{"compound": "orthorhombic CFN", "space_group": "Imm2, orthorhombic", "system": "at 2 GPa", "method": "r2SCAN+D3(BJ)", "calculated energy band gap [eV]": 6.21}
{"compound": "CoNi2Zn", "space_group": "P4/mmm", "method": "GGA-PBEsol", "C12 [GPa]": 176.6, "C13 [GPa]": 170.2, "C33 [GPa]": 254.7, "C44 [GPa]": 106.5, "highest spin moment of any atom [μ_B]": 1.500, "orbital magnetic moment of the most magnetic element [μ_B]": 0.112}